Formula & Space group & Case & Method & Remark & Result \\
\hline
BaAu2SnSe3S & P1 & - & mTASK & - & calculated bandgap 2.1 eV \\
WRh3 & P63/mmc & Si substituting for Rh, 1 in 18 & GGA-PBEsol & - & DOS near EF (about ±0.4 eV) 0.707 states/eV per atom \\
Ti4CoCu3 & I4mm & neutral missing Ti atom (site 1 of 3), 32-atom supercell, referenced to the pure elements & r²SCAN & - & defect formation energy 3.5 eV \\
RbKMn2F6 & I-42m & - & HSE & not the ground state; doubtful: it includes the strain energy of another functional's geometry & KMnF3–RbMnF3 mixing energy (I4/mcm endmembers as reference) 1.450 meV atom⁻¹ \\